ZrRe2 (P63/mmc)
functional: PBE
formation energy from the elements: -0.37 eV atom⁻¹

Mo2SeTe3 (P3m1)
functional: r2SCAN+rVV10
lattice parameter along the a axis: 3.481 Å
length of lattice vector c: 13.90 Å